Computed values

We ran HSE on the neutral Va_Zr defect in HfZrC in P3m1, No. 156 (calculated in a cell of 27 atoms) and found that its average DOS within approximately ±0.4 eV of the Fermi level is 0.499 states/eV per atom.